Calculated properties

- a-In–Ga–Zn–O with cation ratio In:Ga:Zn = 1:1:4, H atom (of a hydroxyl; nearest O at 1.002 and 1.60 Å; its O has Zn at 1.98 Å (which has 3 O), Zn at 2.01 Å (4 O), Zn at 2.15 Å (5 O)) at interstitial H (charge -1; as a hydroxyl; nearest metals Zn at 2.3 Å, Zn at 2.7 Å, Zn at 2.7 Å, Ga at 2.8 Å and In at 2.8 Å): HSE06 on r²SCAN geometries (remark: such values missed their lab check, which had only other elements; a learned potential made the glass; metals trap two of the electrons, and in HSE06 such forms are almost never as stable as charge +1; includes a lasting rearrangement of the glass) ²H quadrupolar coupling constant (C_Q) 0.188 MHz, asymmetry ηQ of the quadrupole coupling tensor 0.03
- amorphous In-Ga-Zn oxide (In:Ga:Zn = 3:2:1), H atom (of a hydroxyl; nearest O at 0.972 and 2.48 Å; its O has Ga at 2.04 Å (which has 5 O), In at 2.22 Å (6 O), In at 2.41 Å (6 O)) at interstitial H (charge +1; as a hydroxyl; nearest metals Ga at 2.5 Å, In at 2.6 Å, In at 2.8 Å, In at 3.1 Å and In at 3.3 Å): r2SCAN (remark: such values missed their lab check, which had only other elements; a learned potential made the glass) ²H quadrupolar coupling constant (C_Q) 0.280 MHz, asymmetry ηQ of the quadrupole coupling tensor 0.04
- a-In–Ga–Zn–O with cation ratio In:Ga:Zn = 4:1:1, H atom (of a hydroxyl; nearest O at 0.986 and 1.74 Å; its O has Ga at 2.12 Å (which has 5 O), In at 2.19 Å (6 O), In at 2.29 Å (6 O)) at interstitial H (charge +1; as a hydroxyl; nearest metals Ga at 2.7 Å, Ga at 2.7 Å, In at 2.8 Å, In at 2.8 Å and In at 3.0 Å): HSE06 on r²SCAN geometries (remark: such values missed their lab check, which had only other elements; a learned potential made the glass) ²H quadrupolar coupling constant (C_Q) 0.230 MHz, asymmetry ηQ of the quadrupole coupling tensor 0.03
- amorphous Ga2O3, H atom (neighbours Ga at 1.59 Å (which has 3 O); nearest O at 2.56 and 2.58 Å) at an O vacancy holding two H (charge 0; as two H on metals; the missing O was bonded to 3 Ga; nearest metals Ga at 1.9 Å, Ga at 2.2 Å, Ga at 2.6 Å, Ga at 2.7 Å and Ga at 2.9 Å): LAK on r²SCAN geometries (remark: such values missed their lab check, which had only other elements; a learned potential made the glass) ²H quadrupolar coupling constant (C_Q) 0.072 MHz, asymmetry ηQ of the quadrupole coupling tensor 0.06
- amorphous In-Ga-Zn oxide (In:Ga:Zn = 3:1:1), H atom (of a hydroxyl; nearest O at 0.990 and 1.84 Å; its O has Zn at 2.02 Å (which has 4 O), In at 2.19 Å (6 O), In at 2.35 Å (6 O)) at interstitial H (charge +1; as a hydroxyl; nearest metals Zn at 2.3 Å, In at 2.6 Å, In at 2.6 Å, In at 2.6 Å and In at 3.0 Å): LAK on r²SCAN geometries (remark: such values missed their lab check, which had only other elements; a learned potential made the glass; the structure isn't a minimum in HSE06; includes a lasting rearrangement of the glass) ²H quadrupolar coupling constant (C_Q) 0.221 MHz, asymmetry ηQ of the quadrupole coupling tensor 0.08
- non-crystalline In-Zn oxide of metal composition In:Zn = 2:1, H atom (of a hydroxyl; nearest O at 1.027 and 1.55 Å; its O has In at 2.20 Å (which has 5 O), In at 2.32 Å (6 O), In at 2.41 Å (6 O)) at an O vacancy holding two H (charge +2; as one H on metal and a hydroxyl; the missing O was bonded to 2 In and 2 Zn; nearest metals Zn at 2.2 Å, In at 2.2 Å, Zn at 2.3 Å, In at 2.6 Å and In at 2.9 Å): r2SCAN (remark: such values missed their lab check, which had only other elements; a learned potential made the glass; includes a lasting rearrangement of the glass) ²H quadrupolar coupling constant (C_Q) 0.139 MHz, asymmetry ηQ of the quadrupole coupling tensor 0.10
- non-crystalline Ga-Zn oxide of metal composition Ga:Zn = 2:1, H atom (of a hydroxyl; nearest O at 1.008 and 1.56 Å; its O has Ga at 1.92 Å (which has 4 O), Zn at 2.05 Å (3 O), Zn at 2.28 Å (5 O)) at interstitial H (charge -1; as a hydroxyl; nearest metals Ga at 2.3 Å, Zn at 2.4 Å, Ga at 2.5 Å, Ga at 2.5 Å and Zn at 2.7 Å): HSE06 on r²SCAN geometries (remark: such values missed their lab check, which had only other elements; a learned potential made the glass; metals trap two of the electrons; includes a lasting rearrangement of the glass) ²H quadrupolar coupling constant (C_Q) 0.171 MHz, asymmetry ηQ of the quadrupole coupling tensor 0.12
- non-crystalline Ga-Zn oxide of metal composition Ga:Zn = 1:5, H atom (of a hydroxyl; nearest O at 0.995 and 1.71 Å; its O has Ga at 1.89 Å (which has 4 O), Zn at 2.10 Å (3 O), Zn at 2.44 Å (5 O)) at an O vacancy holding two H (charge +2; as one H on metal and a hydroxyl; the missing O was bonded to 4 Zn; nearest metals Zn at 1.9 Å, Zn at 2.0 Å, Zn at 2.4 Å, Zn at 2.7 Å and Zn at 3.5 Å): LAK on r²SCAN geometries (remark: such values missed their lab check, which had only other elements; a learned potential made the glass) ²H quadrupolar coupling constant (C_Q) 0.199 MHz, asymmetry ηQ of the quadrupole coupling tensor 0.04
- amorphous In-Ga oxide (In:Ga = 1:5), H atom (neighbours Ga at 1.67 Å (which has 4 O), Ga at 1.82 Å (4 O); nearest O at 2.35 and 2.46 Å) at an O vacancy with two H 3.9 and 4.1 Å away (charge 0; as two H on metals; the missing O was bonded to 3 Ga; the metals nearest to the vacant site are Ga at 2.1 Å, Ga at 2.1 Å, Ga at 2.8 Å, Ga at 2.9 Å and Ga at 2.9 Å): r2SCAN (remark: such values missed their lab check, which had only other elements; a learned potential made the glass; includes a lasting rearrangement of the glass) ²H quadrupolar coupling constant (C_Q) 0.049 MHz, asymmetry ηQ of the quadrupole coupling tensor 0.70
- amorphous InGaZnO4 cooled from the melt at 3 K/ps, H atom (neighbours Ga at 1.80 Å (which has 4 O), In at 1.94 Å (4 O); nearest O at 2.44 and 2.56 Å) at interstitial H (charge -1; as H on metal; nearest metals Ga at 1.8 Å, In at 1.9 Å, Ga at 2.6 Å, In at 2.8 Å and Zn at 3.5 Å): HSE06 on r²SCAN geometries (remark: such values missed their lab check, which had only other elements; a learned potential made the glass; usually not the lowest form at this charge; includes a lasting rearrangement of the glass) ²H quadrupolar coupling constant (C_Q) -0.032 MHz, asymmetry ηQ of the quadrupole coupling tensor 0.84
- amorphous In-Zn oxide (In:Zn = 5:1), H atom (of a hydroxyl; nearest O at 0.988 and 1.88 Å; its O has In at 2.23 Å (which has 5 O), In at 2.23 Å (5 O), In at 2.27 Å (6 O)) at interstitial H (charge +1; as a hydroxyl; nearest metals In at 2.6 Å, In at 2.8 Å, In at 2.9 Å, In at 2.9 Å and In at 3.1 Å): LAK on r²SCAN geometries (remark: such values missed their lab check, which had only other elements; a learned potential made the glass) ²H quadrupolar coupling constant (C_Q) 0.226 MHz, asymmetry ηQ of the quadrupole coupling tensor 0.02
- a-In–Ga–Zn–O with cation ratio In:Ga:Zn = 1:2:1, H atom (of a hydroxyl; nearest O at 0.967 and 2.52 Å; its O has Zn at 1.93 Å (which has 6 O), Zn at 2.02 Å (5 O)) at interstitial H (charge -1; as a hydroxyl; nearest metals Zn at 2.3 Å, Zn at 2.4 Å, Zn at 2.6 Å, Ga at 2.8 Å and Ga at 3.5 Å): HSE06 on r²SCAN geometries (remark: such values missed their lab check, which had only other elements; a learned potential made the glass; metals trap two of the electrons, and in HSE06 such forms are almost never as stable as charge +1; includes a lasting rearrangement of the glass) ²H quadrupolar coupling constant (C_Q) 0.302 MHz, asymmetry ηQ of the quadrupole coupling tensor 0.06
- a-In–Ga–Zn–O with cation ratio In:Ga:Zn = 2:3:1, H atom (neighbours Ga at 1.54 Å (which has 3 O); nearest O at 2.56 and 2.59 Å) at an O vacancy holding one H (charge -1; as H on metal; the missing O was bonded to 1 In and 2 Ga; nearest metals Ga at 1.7 Å, In at 1.8 Å, Ga at 2.1 Å, Ga at 3.0 Å and Ga at 3.5 Å): HSE06 on r²SCAN geometries (remark: such values missed their lab check, which had only other elements; a learned potential made the glass; the structure isn't a minimum in HSE06; metals trap two of the electrons, and in HSE06 such forms are almost never as stable as charge +1; includes a lasting rearrangement of the glass) ²H quadrupolar coupling constant (C_Q) 0.083 MHz, asymmetry ηQ of the quadrupole coupling tensor 0.03
- amorphous In-Ga-Zn oxide (In:Ga:Zn = 2:1:3), H atom (neighbours In at 1.95 Å (which has 5 O), In at 1.99 Å (5 O); nearest O at 2.78 and 2.80 Å) at an O vacancy holding two H (charge +2; as one H on metal and a hydroxyl; the missing O was bonded to 2 In and 2 Zn; nearest metals In at 2.1 Å, In at 2.2 Å, Zn at 2.6 Å, Zn at 3.1 Å and Zn at 3.2 Å): r2SCAN (remark: such values missed their lab check, which had only other elements; a learned potential made the glass; the sign means little, as η is near 1) ²H quadrupolar coupling constant (C_Q) -0.028 MHz, asymmetry ηQ of the quadrupole coupling tensor 0.90